In$_{3}$Te$_{4}$ (space group R-3m, #166)
functional: r2SCAN+rVV10
energy barrier for interlayer sliding: 1.88 meV Å⁻²

Ti$_{5}$N$_{4}$(001) surface (space group I4/mmm, #139)
functional: r2SCAN
r²SCAN adsorption energy E$_{ads}$ of molecularly adsorbed H$_{2}$: -0.11 eV

Cu$_{2}$ZnHfTe$_{4}$ (space group P-42m, #111)
functional: r2SCAN+rVV10
calculated E$_{g}$: 1.6 eV

HfIrPt (space group Pnma, #62)
functional: r2SCAN
atomic volume: 16 A^3/atom

33 nm of Si with 3×10²⁰ cm⁻³ As on 5×10¹⁸ cm⁻³ B, after 0.0044 s at 1250 °C with 5 times the interstitials
functional: r2SCAN solubility by mass action in a pair-diffusion simulation
active dopant conc. (surface): 22.2 10¹⁹ cm⁻³

Al$_{3}$InAs$_{4}$ region 0.6 µm thick with a doping level of 2 × 10¹⁵ cm⁻³
functional: PBEsol
formation energy relative to the binaries: 8.6 meV atom⁻¹

cadmium-doped GaAs containing 25 mol% AlAs, with a dopant concentration of 10^18.55 cm⁻³, grown at 400 °C and anion share 0.39
functional: our DFT code (r2SCAN)
common logarithm of the number of holes per cubic centimeter: 18.27
supersaturation of the dopant: 0.236 eV

H in Cu with 500 ppm Ti at 280 °C
functional: our DFT code (LDA)
migration energy E$_{m}$: 0.406 eV
binding energy of the trap: 0.118 eV
log₁₀ of the apparent diffusion constant in m²·s⁻¹: -9.990

Si: silicon with 3 H added, structure 31f19c
functional: our DFT code (PBEsol)
relative energy (starting structure = 0): -0.23 eV

GaIn$_{3}$As$_{4}$ under −1% strain
functional: golden rule with model ε(q) on k·p from HSE with spin-orbit coupling, exact exchange interpolated by composition
log₁₀ of the direct e-e-h Auger–Meitner coefficient C$_{n}$: -28.17 cm⁶/s

TlCuO (space group I-4m2, #119)
functional: HSE06
calculated minimum direct energy gap: 1.57 eV

CaTa$_{3}$Mo$_{2}$N$_{4}$(001) surface (space group P2$_{1}$/m, #11)
functional: PBE
surface energy γ: 0.6 J/m²

SbOCl (space group P4/nmm)
functional: HSE06
calculated minimum direct energy gap: 3.66 eV

MoAl$_{3}$ (space group P6$_{3}$/mmc, #194)
functional: r2SCAN
net magnetic moment μ: 0.0 Bohr magnetons per atom

Li$_{2}$SO$_{4}$ (space group Fddd, #70)
functional: r2SCAN
energy relative to the most stable decomposition products: 41 meV atom⁻¹

BaSiAs2 (space group C2/m)
functional: r2SCAN
energy relative to the most stable decomposition products: 37 meV atom⁻¹

10^20.2 cm⁻³ Na-doped SnSe from growth at 700 °C and anion share 0.6
functional: VASP (PBEsol with hybrid band edges)
common logarithm of the number of holes per cubic centimeter: 20.19
log₁₀ solid solubility (cm⁻³): 20.31
supersaturation of the dopant: -0.0510 eV

Y2Ir2I (space group P-6m2)
functional: PBE
atomic volume: 27 A^3/atom

H2N–Si–O–Si(NH)–F dimers at −1.7% strain
functional: r2SCAN ΔSCF with a full core hole
left-atom Si 2p core level shift: 1.45 eV
Si 2p CLS (right atom): 2.11 eV

Li$_{2}$BaLaGe$_{3}$(111) surface (space group Cmcm, #63)
functional: PBE
surface energy γ: 0.7 J/m²

BaSc$_{2}$Ti$_{3}$Ru$_{4}$ (space group P4/nmm, #129), spin polarization neglected
functional: r2SCAN
calculated E$_{g}$: 0.0 eV

Ni$_{5}$GaSb$_{3}$ (space group P-6m2, #187)
functional: r2SCAN
density: 8.77 g cm⁻³
cohesive energy E$_{c}$: 4.04 eV per atom
DOS(E$_{F}$): 0.53 per eV per atom

CsZr$_{2}$TeS$_{3}$(001) surface (space group I4/mmm, #139)
functional: r2SCAN+rVV10
surface energy γ: 0.1 J/m²

polycrystal of Al + 0.11% Ca with 200 nm grains separated by Σ5(310) boundaries
functional: PBE saddle and defect formation energies
E$_{a}$ of the host metal in the covered GB: 0.984 eV

CaMgSiS$_{4}$ (space group Pnma, #62)
functional: r2SCAN
density: 2.32 g cm⁻³
energy relative to the most stable decomposition products: -5 meV atom⁻¹
cohesive energy E$_{c}$: 4.45 eV per atom

CsCl-type RuSi(211) surface (space group Pm-3m, #221)
functional: r2SCAN+rVV10
surface energy γ: 2.4 J/m²

ThRh$_{3}$ (space group Pm-3m, #221)
functional: r2SCAN+rVV10
net magnetic moment μ: 0.0 Bohr magnetons per atom

CdAlCl$_{4}$ (space group P-1, #2)
functional: HSE06+D3
net magnetic moment μ: 0.0 Bohr magnetons per atom

AlWO$_{4}$(100) surface (space group C2/m, #12)
functional: r2SCAN
surface energy γ: 1.7 J/m²

10^18 cm⁻³ Li-doped ZnTe from growth at 925 °C and anion share 1
functional: HSE (33% exact exchange) defect energies in mass action
remark: in holes, at the solubility limit
log10 doping limit (cm⁻³): 19.62

Ca$_{2}$YAcNi$_{8}$ (space group R3m, #160), hydrogen interstitial defect
functional: r2SCAN
binding energy of a single interstitial H atom: 0.49 eV
relaxation volume of one H interstitial: 4.9 Å3

Pt$_{6}$In$_{2}$Ga$_{2}$B (space group R-3m, #166)
functional: r2SCAN
atomic volume: 18 A^3/atom